Computed values

crystal & case & method & remark & s contribution to the local spin moment in the PAW sphere [electrons] & p-projected spin density integrated over the atomic PAW sphere [electrons] & n$_d$↑ − n$_d$↓ in the atom's PAW sphere [electrons] \\
\hline
amorphous In-Ga-Zn oxide (In:Ga:Zn = 1:1:2) & In atom (neighbours O at 2.07, 2.08, 2.11 and 2.12 Å; nearest metal Zn at 2.91 Å; 4.34 Å from the defect) at an O vacancy with one H 3.6 Å away (charge 0; as H on metal; the missing O was bonded to 1 In, 1 Ga and 2 Zn; the metals nearest to the vacant site are In at 2.0 Å, In at 2.0 Å, Zn at 2.1 Å, Ga at 2.6 Å and Zn at 3.3 Å) & LAK on r²SCAN geometries & a learned potential made the glass; it may ionize in a larger cell; this form is never the stable one in HSE06 & 0.004 & 0.000 & 0.000 \\
amorphous Ga$_2$O$_3$ (a-Ga$_2$O$_3$) & Ga atom (neighbours O at 1.86, 1.88, 1.88 and 1.90 Å; nearest metal Ga at 2.89 Å; 4.12 Å from the defect) at an O vacancy with one H 2.1 Å away (charge 0; as H on metal; the missing O was bonded to 2 Ga; the metals nearest to the vacant site are Ga at 1.2 Å, Ga at 2.2 Å, Ga at 3.2 Å, Ga at 3.5 Å and Ga at 3.5 Å) & HSE06 on r²SCAN geometries & a learned potential made the glass; this form is never the stable one in HSE06 & 0.004 & 0.004 & 0.000 \\
amorphous mixed oxide of indium, gallium and zinc in the atomic proportions 1:4:1 & Ga atom (neighbours O at 1.88, 1.90 and 1.90 Å; nearest metal Ga at 2.66 Å; 1.44 Å from the defect) at an O vacancy with one H 3.0 Å away (charge 0; as a hydroxyl; the missing O was bonded to 1 In and 2 Ga; the metals nearest to the vacant site are Ga at 1.4 Å, In at 1.7 Å, Ga at 1.7 Å, Ga at 3.3 Å and Ga at 3.4 Å) & LAK on r²SCAN geometries & a learned potential made the glass; it may ionize in a larger cell & -0.018 & 0.005 & 0.021 \\
non-crystalline Ga-Zn oxide of metal composition Ga:Zn = 5:1 & Ga atom (neighbours O at 1.85, 1.85, 1.86 and 1.92 Å; nearest metal Ga at 3.00 Å; 2.15 Å from the defect) at an O vacancy with one H 2.3 Å away (charge 0; as H on metal; the missing O was bonded to 3 Ga; the metals nearest to the vacant site are Ga at 1.8 Å, Ga at 2.0 Å, Ga at 2.2 Å, Ga at 3.1 Å and Zn at 3.4 Å) & DFT (r2SCAN) & a learned potential made the glass; this form is never the stable one in HSE06 & 0.002 & 0.010 & 0.008 \\
amorphous In-Zn oxide (In:Zn = 1:2) & Zn atom (neighbours O at 1.92, 1.98 and 1.99 Å; H at 1.63 Å; nearest metal Zn at 2.71 Å; 1.63 Å from the defect) at an O vacancy holding one H (charge 0; as H on metal; the missing O was bonded to 1 In and 3 Zn; nearest metals Zn at 2.0 Å, Zn at 2.3 Å, Zn at 2.3 Å, In at 2.4 Å and Zn at 2.7 Å) & LAK on r²SCAN geometries & a learned potential made the glass; it may ionize in a larger cell; this form is never the stable one in HSE06 & 0.003 & 0.006 & 0.002 \\
amorphous mixed oxide of indium, gallium and zinc in the atomic proportions 3:1:1 & In atom (neighbours O at 2.09, 2.09, 2.10, 2.16 and 2.21 Å; nearest metal Zn at 3.09 Å; 4.26 Å from the defect) at an O vacancy with one H 3.0 Å away (charge 0; as H on metal; the missing O was bonded to 2 In, 1 Ga and 1 Zn; the metals nearest to the vacant site are In at 2.0 Å, In at 2.1 Å, In at 2.5 Å, Zn at 2.6 Å and Ga at 3.2 Å) & HSE06 on r²SCAN geometries & a learned potential made the glass; this form is never the stable one in HSE06 & 0.001 & 0.001 & 0.001 \\